Calculated properties

Within DFT (r2SCAN), AlAgSi3O8 (No. 2) is found to have an Ag 4d electron count per atom (filled states) of 9.9, an occupied Ag 4d band center relative to the valence band maximum of -0.99 eV, an Al 3p electron count per atom (filled states) of 0.7, an occupied Al 3p band center relative to the valence band maximum of -4.62 eV, a Si 3p electron count per atom (filled states) of 0.9 and an occupied Si 3p band center relative to the valence band maximum of -5.66 eV.

C12H17IO3 (No. 4) was studied in r2SCAN+rVV10, where its average Bader volume per C atom equals 8.2 Å3, its average Bader volume per H atom equals 6.4 Å3, its average Bader volume per O atom equals 15.5 Å3 and its average Bader volume per I atom equals 48.2 Å3.

Within DFT (r2SCAN), TaV2Mo8 (C2/m) is found to have a Bader partial charge averaged over Ta sites of 0.45 e, a Bader partial charge averaged over V sites of 0.67 e and a Bader partial charge averaged over Mo sites of -0.22 e.

Within DFT (r2SCAN), CoSrSi2 (No. 166) is found to have a bulk modulus B of 90 GPa.

Within r2SCAN+rVV10, Sr3Ag4Sb4 (Immm) is found to have a real part of the dielectric function at 633 nm of 16 and an ε2 at 633 nm of 9.8.

Within DFT (r2SCAN), MnCrYbP2 (No. 119) is found to have a product of resistivity and electron mean free path along the least favourable axis of 26.3 ×10⁻¹⁶ Ω m² and a transport spin polarization of -47 %.

Within r2SCAN+U, CrOF (No. 14) is found to have an elastic modulus c11 of 267 GPa, an elastic modulus c12 of 117 GPa, an elastic modulus c13 of 109 GPa, an elastic modulus c22 of 206 GPa, an elastic modulus c23 of 140 GPa and an elastic modulus c33 of 278 GPa.

Within DFT (r2SCAN), ScCa3Se4 (No. 123) is found to have a Bader partial charge averaged over Ca sites of 1.47 e, a Bader partial charge averaged over Sc sites of 1.65 e and a Bader partial charge averaged over Se sites of -1.51 e.

La2IrSn (Cmcm) was studied in DFT (r2SCAN), where its product of resistivity and electron mean free path along the least favourable axis equals 47.2 ×10⁻¹⁶ Ω m².

Within r2SCAN+U, NiMn2P3O12 (No. 5) is found to have a band gap pressure coefficient of 3.0 meV/GPa, a computed band gap volume deformation potential of -0.44 eV, a computed volume deformation potential of the minimum direct band gap of -0.38 eV, a volume dependence of the magnetic moment, ∂ln m/∂ln V of 0.27 and a bulk modulus of 147 GPa.

Within DFT (r2SCAN), lutetium disilicate (No. 96) is found to have an elastic modulus c11 of 319 GPa, an elastic modulus c12 of 104 GPa, an elastic modulus c13 of 85.6 GPa, an elastic modulus c33 of 347 GPa, an elastic modulus c44 of 58.6 GPa and an elastic modulus c66 of 76.6 GPa.

Within hybrid DFT (HSE06), AmHgCsSe3 (No. 63) is found to have a computed minimum direct band gap of 1.43 eV.

CoCuF4 (No. 140) was studied in r2SCAN+U, where its enthalpy of formation equals -2.1 eV atom⁻¹.

Within hybrid DFT (HSE06), ordered PbTe0.25Se0.75 (No. 65) is found to have a computed band gap of 0.6 eV.

W4Nb2Si5 (No. 72) was studied in DFT (r2SCAN), where its average Bader volume per Nb atom equals 14.0 Å3, its average Bader volume per W atom equals 15.6 Å3 and its average Bader volume per Si atom equals 14.1 Å3.

Experimentally, HfN (cubic, Fm-3m) has a formation enthalpy of -373.6 kJ/mol (298 K). hafnium(III) nitride (No. 194) was studied in DFT (r2SCAN), where its enthalpy of formation equals -1.9 eV atom⁻¹.